Interstitial N in VSi2 in P6222 (under 1 bar of N2, if no compound forms) was studied in PBEsol on rescaled r²SCAN geometries (remark: not checked against measurements), where its log10 of the equilibrium concentration of dissolved N in atoms per host atom at 100 °C equals -26.6, its log10 of the equilibrium concentration of dissolved N in atoms per host atom at 400 °C equals -16.9 and its log10 of the equilibrium concentration of dissolved N in atoms per host atom at 800 °C equals -12.3.
Within HISS, an O vacancy defect in rutile GeO2 (net spin 0 μB at charge +2 and 1 μB at charge +1) (remark: one charge is never the lowest (negative U); this method missed its lab check) is found to have an E(2+/+) - E_VBM of 3.63 eV and an E_CBM - E(2+/+) of 1.41 eV.
tetragonal HfO2:Ca,W (P42/nmc, 6.25% Ca and 6.25% W relative to all cations) (stress-free, one quasi-random Hf28Ca2W2O64 cell) was studied in PBEsol (remark: not checked against measurements; the tetragonal cell is distorted, and is tetragonal only on average), where its mean electronic dielectric constant equals 5.18.
a freestanding (101)-oriented tetragonal Hf0.5Zr0.5O2 (P42/nmc) thin film with a thickness of 6 cation layers (indexed on a 3.6 × 3.6 × 5.2 Å cell, Hf and Zr in alternate planes, bare, doped with 1 Ta for Hf and 1 N for O per 45 Å² cell, dopants in the second cation layer) was studied in LDA on r²SCAN+rVV10 geometries (remark: the same calculation in r2SCAN+rVV10 missed its lab check; the doped film is only metastable; the doped film is only metastable with the dopants in the middle), where its ΔE_seg from the slab center, negative if favorable equals -0.160 eV per Ta.
the Cl_O defect in a-In-Ga-Zn-O with a cation ratio of In:Ga:Zn = 1:4:1 (at an O site originally bonded to Ga at 1.85 Å, Ga at 1.90 Å, Ga at 2.13 Å, Zn at 2.20 Å) was studied in HSE06 (relaxed in HSE06) (remark: a learned potential made the glass; not checked against measurements; one site in one model), where its Fermi level, counted upwards from the conduction band minimum, at which the ion takes two electrons and parts into a neutral O vacancy and a distant ion (charge +1) equals 0.01 eV.
Within HSE06, a complex of As replacing Si and Ga replacing Si in alpha-quartz SiO2 in P3_221, trigonal (charge +1, spin 1/2, about C1 symmetry, nucleus: O with 1 Si at 1.70 Å and 1 Ga at 1.94 Å, with the most spin) (remark: HSE06, which gave the structure, may spread the hole too far) is found to have an isotropic hyperfine interaction with the oxygen-17 nucleus of -49.6 MHz, an A_dip(¹⁷O) (A∥ = A_iso + 2A_dip) of -128 MHz, an electric quadrupole interaction constant eQV_zz/h of O-17 of -13.4 MHz, an asymmetry of the EFG tensor of 0.55, a N↑ − N↓ in the atom's Voronoi cell of 0.849 electrons and a s-orbital spin population in the atom's PAW sphere of 0.012 electrons.
An O atom (bonded to 2 In and 2 Zn at 1.94 to 2.24 Å) in indium zinc oxide (amorphous, 1 In per 3 Zn) (defect-free, quenched sample 5) was studied in LAK on r²SCAN geometries (remark: such values missed their lab check; a learned potential made the glass), where its C_Q (e²qQ/h) of ¹⁷O equals -2.52 MHz.
Within r²SCAN molecular dynamics, the recoil ejection of AlCl from the surface of initially bare Al(100), then modified (added Cl: 12.6 per nm²) (kick along the outward normal to the group fragment of 1 Al and 1 Cl as a whole with ligands that it shared with its neighbours, which has 4 Al-Al and 1 Cl-Al bonds to the surface and whose Al lies 3.74 Å below the highest atom, 1.27 nm² cell at 0 K, one trajectory after a recoil of 5.922 eV) is found to have a change in potential energy ΔU at t = 13.66 fs of 0.85 eV, a change in potential energy ΔU at t = 27.33 fs of 1.80 eV, a change in potential energy ΔU at t = 40.22 fs of 2.29 eV, a change in potential energy ΔU at t = 59.1 fs of 2.63 eV, a change in potential energy ΔU at t = 74.43 fs of 2.74 eV and a change in potential energy ΔU at t = 94.52 fs of 2.88 eV.
Within r²SCAN ΔSCF, Na on Zn's site next to S on O's site in wurtzite ZnO in P63mc (charge +1, atom: S with 1 O at 1.73 Å, 2 Zn at 2.29 Å and 1 Na at 2.68 Å, part of the defect) (remark: such values missed their lab check, which had only other elements) is found to have a S 2p core-level binding energy shift relative to substitutional S on the O site in charge state 0 of 2.00 eV, an initial-state term of ΔE_B(S 2p) (reference: S on the O site, defect charge 0) of 2.00 eV and a final-state screening term in ΔE_B(S 2p) relative to S_O(q = 0) of 0.00 eV.
Within HSE06 on r²SCAN geometries, an O atom (neighbours Zn at 1.90 Å (which has 4 O), Zn at 1.92 Å (4 O), Zn at 2.00 Å (3 O), Zn at 2.00 Å (4 O); 2.61 Å from the defect) at an O vacancy (charge 0; the missing O was bonded to 4 Zn; nearest metals Zn at 1.6 Å, Zn at 1.7 Å, Zn at 1.8 Å, Zn at 2.5 Å and In at 3.0 Å) in indium zinc oxide (amorphous, 1 In per 5 Zn) (remark: such values missed their lab check; a learned potential made the glass; it may ionize in a larger cell) is found to have a C_Q (e²qQ/h) of ¹⁷O of -1.36 MHz and an asymmetry η_Q of the quadrupole coupling tensor of 0.81.
Within optB88-vdW//rev-vdW-DF2, HCOOH adsorbed on Ru(0001) precovered with 1.3 chd per nm² (1.59 nm² cell, chd: 1,3-cyclohexadiene) (remark: the same calculation in rev-vdW-DF2 missed its lab check on clean surfaces; the search may have missed a lower arrangement of the layer) is found to have a chemisorption or physisorption energy (negative if bound) of -0.83 eV.
Within HSE06, a complex of La replacing Hf and W replacing Hf in baddeleyite-type HfO2 (charge -1, spin 1, about C1 symmetry, nucleus: Hf with 7 O at 2.04 to 2.24 Å, 3.38 Å from the atom with the most spin) (remark: hardly checked against measurements for such a metal; the isotropic part lacks core polarization) is found to have a smallest-magnitude principal value of the ¹⁷⁷Hf hyperfine tensor of 8.19 MHz, an intermediate-magnitude principal value of the ¹⁷⁷Hf hyperfine tensor of 8.66 MHz and a hafnium-177 hyperfine interaction tensor eigenvalue farthest from zero of 9.25 MHz.
tetragonal ZrO2:Ge,Ce (P42/nmc, 6.25% Ge and 6.25% Ce relative to all cations) (stress-free, one quasi-random Zr28Ge2Ce2O64 cell) was studied in PBEsol (remark: the same calculation in r2SCAN+rVV10 missed its lab check), where its average clamped static dielectric constant equals 33.5, its lowest principal static dielectric constant at constant strain equals 31.3, its ε_2^S (static, ε_1^S ≤ ε_2^S ≤ ε_3^S, principal values) equals 31.5 and its maximum principal value of the clamped static dielectric tensor (constant strain) equals 37.7.
the gas-phase ion-pair formation e⁻ + CrO2(OEt)2 → CrO2(OEt)⁻ + OEt⁺ (rearranged) + e⁻ was studied in r²SCAN-D4//ωB97X-D3(BJ) (remark: not checked against measurements; the double hybrid and the other functionals disagree), where its thermodynamic threshold (T = 0 K) equals 7.61 eV.
Within r²SCAN+rVV10, the reaction Ca-O + H2 → Ca-H + H-O of one molecule with one Ca-O bond in non-crystalline CaMgSi2O6 (at one 2.33 Å bond picked as typical, with the attacked Ca bonded to 8 O, and the leaving O to 1 Si, 1 Mg and 2 Ca at angles of 84°, 91° and 140° to the bond, in the product) (remark: a learned potential made the glass; other bonds change too) is found to have a net charge on the attacked Ca by Bader partitioning of 1.63 e, a Bader charge on the leaving O atom of -1.50 e, a Bader charge q of the attacking H from the incoming molecule of -0.62 e and a net Bader charge on the transferring H of 0.54 e.
Within rev-vdW-DF2, adsorbed Al(CH3)2ClF on Al/Ru-terminated RuAl(110) (remark: this method missed its lab check; an adsorbate has partly split) is found to have a ΔE_form, energy zero set by solid Al and CH4, HCl, HF and H2 gases of -2.89 eV.
Within LDA, Co at the Σ9 (114)[1-10] symmetric tilt grain boundary in fcc Rh (substituting for Rh, 0.82 solute atoms per nm²) is found to have a magnetic moment of the Co solute of 1.51 μ_B.
the reaction AlH3(N(CH3)3)* → AlH3* + N(CH3)3* on Al/Ir-terminated IrAl(110) precovered with 6.8 Cl per nm² (1.02 nm² cell) was studied in RPBE//rev-vdW-DF2, where its TS energy shift, covered minus clean surface, gas-referenced equals 0.54 eV.
Within HSE06, an indium dangling bond with two P neighbours and one O neighbour plus an added Cl atom, near an Al2O3/InP(001) (In-terminated) interface (0.3 Å into the InP from interface 2, the lower cation-terminated (001) face of InP against Al2O3) (remark: one site in one model; the passivant also bonds to other atoms) is found to have a total spin magnetic moment (q = 0) of 0.00 μ_B, a shortest bond distance from the Cl atom, to a neighbouring In, charge state 0 of 2.514 Å and an intrinsic atomic orbital charge, Cl atom, q = 0 of -0.27 e.
Within PBEsol on HSE06 geometries, Sr on Zr's site next to a vacancy of O in monoclinic ZrO2 in P21/c (charge -1, spin 1/2, on the O site with 3 Zr at a mean 2.09 Å, about C1 symmetry, nucleus: Zr with 7 O at 2.04 to 2.29 Å, 3.53 Å from the atom with the most spin) (remark: not checked against measurements) is found to have a quadrupole interaction constant eQV_zz/h for zirconium-91 of -22.0 MHz.
Within optB88-vdW//rev-vdW-DF2, AlHF2/Ni2Al3(10-11) (Al-terminated) (remark: the same calculation in rev-vdW-DF2 missed its lab check on binding energies) is found to have a ΔG_ads (harmonic approximation, 200 °C, 10 Pa) of -1.12 eV, a ΔG_ads (harmonic approximation, 300 °C, 10 Pa) of -0.85 eV and a ΔG_ads (harmonic approximation, 400 °C, 10 Pa) of -0.59 eV.
Within HSE06, a Si atom (bonded to 1 H at 1.47 Å, 2 Si at 2.34 to 2.35 Å and 1 Ge at 2.39 Å; bonded to the added H; 1.5 Å into the Si0.75Ge0.25 from the Si0.75Ge0.25/SiO2 interface at the channel's upper face) at a Si vacancy with added 4 H (charge 0; 3.0 Å into the Si0.75Ge0.25 from the Si0.75Ge0.25/SiO2 interface at the channel's upper face) in a stack of HfO2/SiO2 on Si0.75Ge0.25(001) strained to Si (remark: one small model of the interface; the alloy is an ordered stand-in) is found to have a q_IAO(Si) in the ground state of -0.05 e.
The recoil ejection of Mo from the surface of initially bare Mo(100), then modified (added N: 5.1 per nm²) (kick along the outward normal to the Mo atom, which has 9 Mo-Mo and 2 Mo-N bonds to the surface and lies 0.44 Å below the highest atom, 0.79 nm² cell at 0 K, one trajectory after a recoil of 7.589 eV) was studied in r²SCAN molecular dynamics, where its magnetization integrated over the atomic spheres of the Mo at 188.15 fs equals 4.52 μ_B and its magnetization integrated over the atomic spheres of the Mo at 261.13 fs equals 4.55 μ_B.
A C atom (in a molecule with no bond to the surface; bonded to 2 H and 2 C; one of 2 alike) of intact adsorbed tricarbonyl(1,3-cyclohexadiene)ruthenium on am-Al2O3 with a surface OH concentration of 7.2 per nm² (coverage 0.90 per nm²) was studied in r²SCAN ΔSCF on r²SCAN+rVV10 geometries (remark: not checked against measurements; one small patch, and a learned potential made the glass; the surface is metastable, as it has a lower form), where its core-level C 1s binding-energy shift (relative to C bonded to 2 H and 2 C in gaseous Ru(chd)(CO)3) equals -0.64 eV, its initial-state part of the C 1s shift (relative to C bonded to 2 H and 2 C in gaseous Ru(chd)(CO)3) equals 0.09 eV and its final-state (screening) part of the C 1s shift (relative to C bonded to 2 H and 2 C in gaseous Ru(chd)(CO)3) equals -0.73 eV.
Within binary-encounter-Bethe (BEB) theory on Hartree-Fock orbitals with an ωB97M-V threshold, gaseous c-C2H4O (name: ethylene oxide) (remark: not checked against measurements) is found to have an electron-impact total ionization cross section (TICS) at 12 eV of 0.109 Å², an electron-impact total ionization cross section (TICS) at 15 eV of 0.540 Å² and an electron-impact total ionization cross section (TICS) at 20 eV of 1.69 Å².
Within PBE0-D3(BJ) on r²SCAN+rVV10 geometries, the reaction Si-O + HBr → Si-Br + H-O of one molecule with one Si-O bond in borophosphosilicate glass with three B and two P to 14 Si (modelled as Si28B6P4O75) (at one 1.62 Å bond picked for a low transition state, with the attacked Si bonded to 4 O, and the leaving O to 2 Si at an angle of 137° to the bond) (remark: barely checked against measurements; the glass is a bond-switching model; probably about 0.2 eV too low, to judge by coupled cluster on molecules) is found to have a transition state energy E_TS (referenced to the free gas and pristine glass) of 0.87 eV and an activation energy E_a from the lowest-energy pre-reaction state at the bond of 1.28 eV.
the cleavage of the Sc–N bond by HF in water for the Sc(OH)2(H2O)-NHSc(OH)2(H2O) cluster model of ScN (3 further explicit waters, etchant at 1 mol/L, a path on which the metal first binds the new group) was studied in ωB97M-V/SMD//B3LYP-D4 (remark: this method missed its lab check; the metal has fewer neighbors than in many solids, so may react far more easily than its film; the metal may hold too few waters; ωB97M-V's barriers on metals are below measured ones; forms with a further bridge, which can be much lower, were left out), where its gas-phase electronic term ΔE‡_gas of the Gibbs energy of activation at 25 °C equals 10.6 kJ mol⁻¹, its continuum solvation term of the activation Gibbs energy ΔG‡ at 25 °C equals 29.8 kJ mol⁻¹, its ΔZPVE term in ΔG‡ (25 °C) equals 5.6 kJ mol⁻¹, its thermal enthalpy contribution to the Gibbs free energy of activation at 25 °C equals -10.4 kJ mol⁻¹ and its entropic contribution (−TΔS‡) to the Gibbs free energy of activation at 25 °C equals 22.3 kJ mol⁻¹.
A Ga atom (bonded to 4 O; 2.70 Å from the defect) at an O vacancy (charge +2; the missing O was bonded to 3 In and 1 Ga; nearest metals In at 2.4 Å, In at 2.5 Å, Ga at 2.7 Å, In at 2.7 Å and Ga at 3.2 Å) in indium gallium oxide (amorphous, 1 In per 1 Ga) was studied in r2SCAN (remark: not checked against measurements; a learned potential made the glass; the structure isn't a minimum in HSE06; without the cell's charged background, about 0.2 eV higher per unit of positive charge; with the core hole its sign may differ), where its Ga 1s XPS binding energy shift (initial-state approximation) referenced to the mean of all Ga sites in the defect-free film equals 0.11 eV and its Ga 1s BE shift (initial state only, same atom, defective minus pristine) equals 0.09 eV.
Within RPBE//r²SCAN+rVV10, the etch step (*Ge)3GeCl + Cl2(g) → (*Ge)2GeCl2 + *GeCl (Cl2 breaking the Ge-Ge back bond) on Ge(111), with one H on each top Ge atom (1.25 nm² cell) (remark: r2SCAN+rVV10 missed its lab check on barriers; a lower path may exist) is found to have an activation energy from the adsorbed state of 0.88 eV, a TS energy relative to isolated reactants of 0.96 eV and an effective barrier (largest energy rise from an earlier to a later state along the pathway) of 0.96 eV.
Br on O's site in cubic Sc2O3 in Ia-3 was studied in DD-RSH-CAM (remark: this method missed its lab check on levels), where its ZPL of the conduction-band-to-defect transition (initial charge state +2) equals 5.72 eV, its relaxation energy E_rel (electron capture, initial charge +2) equals 1.47 eV, its mean phonon energy E_ph for capture of an electron by the +2 charge state equals 57 meV, its Huang–Rhys factor (lower bound) for electron capture in the +2 charge state equals 25.8, its classical ΔE_b for nonradiative electron capture at charge +2 equals 3.09 eV and its peak emission energy E_em for electron capture at charge +2 (if radiative) equals 4.26 eV.
Within r2SCAN, an O atom (neighbours In at 2.05 Å (which has 3 O), In at 2.08 Å (5 O), In at 2.12 Å (5 O); 2.66 Å from the defect) at an O vacancy holding one H (charge 0; as H on metal; the missing O was bonded to 3 In and 1 Ga; nearest metals Ga at 1.8 Å, In at 2.3 Å, In at 2.5 Å, In at 2.8 Å and In at 3.5 Å) in amorphous In-Ga-Zn-O (In:Ga:Zn = 10:1:1) (remark: not checked against measurements; a learned potential made the glass; it may ionize in a larger cell; this form is never the stable one in HSE06) is found to have an isotropic ¹⁷O hyperfine constant a_iso of -60.1 MHz, a smallest-magnitude principal component of the oxygen-17 hyperfine interaction of -45.9 MHz, a ¹⁷O hyperfine coupling A_yy (intermediate-magnitude principal value) of -46.6 MHz and a largest-magnitude principal value of the ¹⁷O hyperfine tensor of -88.0 MHz.
Within HSE06 on r²SCAN geometries, an O atom (bonded to 1 Ga and 2 Zn; 2.79 Å from the defect) at an O vacancy with two H 3.6 and 3.9 Å away (charge +2; as one H on metal and a hydroxyl; the missing O was bonded to 1 In and 3 Zn; the metals nearest to the vacant site are Zn at 1.7 Å, Zn at 2.2 Å, Zn at 2.2 Å, In at 2.5 Å and Zn at 3.0 Å) in amorphous In-Ga-Zn oxide (In:Ga:Zn = 2:1:3) (remark: such values missed their lab check; a learned potential made the glass) is found to have a C_Q (e²qQ/h) of ¹⁷O of -3.84 MHz.